DFT results

## rhombohedral MgHfO3 (magnesium hafnate) (R3c)
vdW-DF-cx results
calculated least direct gap: 5.23 eV